Hf5ZrC4 (C2/m) by DFT-r2SCAN → elongation of the equilibrium crystal habit 1.06, Wulff shape flatness 1.075, relative area of the most exposed facet family in the Wulff construction 57 %, area-weighted mean surface energy from the Wulff construction 1.85 J/m², energy of formation of a 5 nm nanocrystal -0.596 eV atom⁻¹, sphericity of the Wulff shape 0.83
wurtzite MgSe (P63mc), (10-10) surface by DFT-r2SCAN → Ead (intact H2, r2SCAN) -0.12 eV